HSE06 (partly with r2SCAN force constants) + T-matrix run on corundum-type Ga2O3, P atom occupying a Ga lattice site, electrically neutral (remark: not checked against measurements) finished: lowest phonon scattering resonance frequency (sharp or broad) from phase-shift analysis = 4.0 THz
r2SCAN+rVV10 run on bilayer of BiTeI (Te-Bi-I from the bottom) in AbC AcB stacking, stacking written from the bottom layer up, anion sites capitalized (remark: not checked against measurements) finished: E_VBM relative to the top-surface vacuum level, at k = Γ + 0.24(K − Γ) = -6.147 eV, VBM weight on layer 1 from the bottom = 6 %, VBM weight on layer 2 from the bottom = 94 %, CBM energy at the Γ point referenced to the top-surface vacuum level = -4.686 eV, share of the CBM partial charge density in layer 1 from the bottom = 90 %, share of the CBM partial charge density in layer 2 from the bottom = 10 %
a mean-field microkinetic model on r2SCAN+rVV10//rev-vdW-DF2 (worse than guessing on published processes) run on thermal ALD of CuAl2 on Al/Cu-terminated θ-CuAl2(101) from [Cu(Me-amd)]2, then AlH(CH3)2, doses: 10 Pa for 2 s then 100 Pa for 10 s, with 5 s purges, Me-amd: N,N'-dimethylacetamidinate (remark: this model missed its lab check; growth from the precursor alone may be false; the precursor already loosens a ligand as it lands; the model has no sink for the precursor's carbon, so any that stays limits growth; saturation is unsure, as dense layers rebuild the surface; the cycles deposit an excess of the co-reactant's metal, off the film's composition, with solid Al4C3 favoured; the amount may depend on the film's assumed reach; the co-reactant alone keeps depositing its own metal) finished: net Al growth per cycle at 400 °C = 3.3e+06 atoms/nm², net Cu growth per cycle at 400 °C = 15 atoms/nm²
HSE06 ΔSCF on r2SCAN geometries run on amorphous In-Ga-Zn oxide (In:Ga:Zn = 1:3:6), Ga atom (neighbours O at 1.80, 1.81, 1.85 and 1.86 Å; nearest metal Zn at 2.97 Å; 2.17 Å from the defect) at interstitial H (charge +1; as a hydroxyl; nearest metals Ga at 2.2 Å, Zn at 2.3 Å, Zn at 2.3 Å, Zn at 2.7 Å and Zn at 2.8 Å) (remark: not checked against measurements; a learned potential made the glass; includes a lasting rearrangement of the glass; without the cell's charged background, about 0.2 eV higher per unit of positive charge) finished: Ga 2p core-level binding energy shift relative to the Ga average in the defect-free film = 0.08 eV